| Crystal | Space group | Case | Functional | Remark | Result |
|---|---|---|---|---|---|
| Mg2Zn2S3Te | Cm | - | r2SCAN-L | doubtful | harmonic mean of the directional hole effective masses 0.502 m0 |
| VW3N4 | Pmm2, #25 | neutral W vacancy (site 2 of 3), calculated in a cell of 32 atoms | r2SCAN+SOC | - | electronic density of states near the Fermi level (within about 0.4 eV) 0.389 states/eV per atom |
| TiSiGe | Fdd2, #43 | (010) facet, film thickness 8.6 Å | r²SCAN | - | electronic density of states near the Fermi level (within about 0.2 eV) 0.677 states/eV per atom |
| La2Pd6Al | R-3m, #166 | (0001) facet, film thickness 11.6 Å | HSE | doubtful: it includes the strain energy of another functional's geometry | surface energy per unit area 0.88 J m-2 |
| L21 TiPd2Al | - | Mo dopant on a Ti site, substituted fraction x = 1/8 | r²SCAN | - | length of lattice vector a 6.211 Å; average of the 8 shortest interatomic distances from the doping site 2.761 Å; relative variation of the volume per atom 0.023 % |
| PdNi2Al3 | P4/mmm, #123 | (101) facet, film thickness 11.1 Å | MS0 | - | workfunction 4.39 eV |
| Nb2TiSiC4 | P3m1, #156 | neutral Nb vacancy (site 1 of 2), calculated in a cell of 32 atoms | GGA-PBEsol | - | electronic density of states near the Fermi level (within about 0.4 eV) 0.276 states/eV per atom |
| ScCuGe | P31m, #157 | Sn dopant on a Ge site (next to 3 Cu and 6 Sc), substituted fraction x = 1/9 | r²SCAN | - | substitutional energy 0.95 eV |
| CoVO4 | Cmcm, #63 | (110) facet, film thickness 13.5 Å | r2SCAN+rVV10 | doubtful: the run may have ended in a false, metastable or unconverged electronic or spin state | net magnetization 0.55 μ_B/atom |
| Ru5Co2 | R-3m, #166 | (11-20) facet, film thickness 4.0 Å | r²SCAN | - | electronic density of states near the Fermi level (within about 0.2 eV) 1.167 states/eV per atom; near-EF spin polarization -26.07 %; largest atomic spin magnetic moment 2.030 μB |
| Cu6ZnGa | P-6m2, #187 | Au dopant on a Cu site (site 1 of 2), substituted fraction x = 1/18 | v2-sregTM | - | electronic density of states near the Fermi level (within about 0.4 eV) 0.292 states/eV per atom |
| LaCu4Al8 | C2/m | Zn substituting for Al (14-fold site), 1 in 16 | LDA | - | electronic density of states near the Fermi level (within about 0.4 eV) 0.281 states/eV per atom |